Calculations on the dissociation of Al(SiH3)Cl⁺ into AlCl⁺ and SiH3 in the gas phase with ωB97M-V//ωB97X-D3(BJ) (remark: not checked against measurements) yield a reaction energy for dissociation at 0 K of 3.48 eV.